| formula | symmetry | case | functional | result |
|---|---|---|---|---|
| 1T-NbSe2 | P-3m1, No. 164 | - | rev-vdW-DF2 | average DOS within approximately ±0.2 eV of the Fermi level 0.581 states/eV per atom; mean carrier speed at the Fermi energy 4.807 10⁵ m/s; G_Hill 31.59 GPa; E_VRH 76.74 GPa; energy difference ΔE with respect to the trigonal prismatic 2H phase 19.68 meV atom⁻¹; Poisson's ratio (Hill) 0.214 |
| C12H7NO3 | P-1, No. 2 | P = 1 GPa | rSCAN | computed E_gap 2.09 eV |
| CdPbSeTe | P4/nmm, No. 129 | P = 2 GPa | r2SCAN | ΔV/V_0 -4.068 % |
| Cs2I6Ta | P-3m1, No. 164 | - | LDA | formation energy from the elements -1.46 eV/atom |
| ordered In0.5Al3.5NSb3 | Pmm2, No. 25 | - | PBEsol | formation energy from the elements -0.05 eV/atom |
| ordered Hf0.5Zr0.5CuGa | P-6m2, No. 187 | P-6m2-type order, 75% pairs of dissimilar atoms | PBEsol | mean atomic volume 15.9 A^3/atom |
| Li2NbS4V | P-6m2, No. 187 | - | LDA | Debye temperature (elastic) 545.1 K |
| As3In4N | Pmm2, No. 25 | at the lattice parameters of In4NP3 | r2SCAN | average DOS within approximately ±0.2 eV of the Fermi level 0.028 states/eV per atom |
| AsCuPdSSe | Cmc2_1, No. 36 | - | PBEsol | formation energy from the elements -0.33 eV/atom |
| Li4O5W | I4, No. 79 | - | SevenNet-l3i5 (machine-learned potential) | C44 76.48 GPa; Poisson's ratio (Hill) 0.205; isotropic aggregate V_P 5.068 km s⁻¹; aggregate shear-wave velocity V_S 3.087 km s⁻¹; Debye temperature (elastic) 482.9 K |
| Cu3MnSe2Te2 | Cmm2, No. 35 | - | SevenNet-l3i5 (machine-learned potential) | lowest optical-branch frequency at the BZ center (negative for an imaginary mode) 51.22 cm^-1 |
| zinc-blende BeTe | - | +1.6% equibiaxial strain in (111), other strain components zero | LDA+SOC | harmonic mean of the directional hole effective masses 0.262 m_0 |